HSE06 hybrid DFT gives K₂InI₃ (space group Immm) a calculated band gap of 3.23 eV.

HSE06 hybrid DFT predicts that ordered RhSBr₀.₅Cl₀.₅ (space group Cm) has a calculated band gap of 1.91 eV.

HSE06 hybrid DFT gives C₃H₁₀BF₄N (space group P2₁/m) a calculated band gap of 10.04 eV.

HSE06 hybrid DFT gives RbZnInBr₄ (space group P2₁/m) a calculated band gap of 3.97 eV.

HSE06 hybrid DFT gives LaCo₂GaC (space group Cmcm) a calculated band gap of 0.00 eV.

HSE06 hybrid DFT gives K₃NpF₈ (space group I4/mmm) a calculated band gap of 3.40 eV.

r2SCAN meta-GGA predicts that SrYAgIn (space group F4̄3m) has a calculated band gap of 0.00 eV.

HSE06 hybrid DFT gives BaSrSeF₂ (space group P4mm) a calculated band gap of 3.46 eV.